Calculated properties

Calculations on a Janus MoSSe homobilayer with atomic sequence Se-Mo-S-S-Mo-Se and stacking sequence AbA BcB from bottom to top (at +4% biaxial strain, sites lettered from the bottom, anions in capitals) with r2SCAN+rVV10 (remark: not checked against measurements) yield an electron transfer from the lower layer to the upper of 2.50 ×10¹² cm⁻².